Calculations on zinc impurity at the CSL Σ5 (210)[001] symmetric tilt boundary in fcc iridium (solute coverage of one atom per 0.83 nm²) with r2SCAN (remark: this method missed its lab check) yield an E_seg at the most favorable segregation site, relative to a substitutional site in bulk Ir (negative if bound) of -0.37 eV.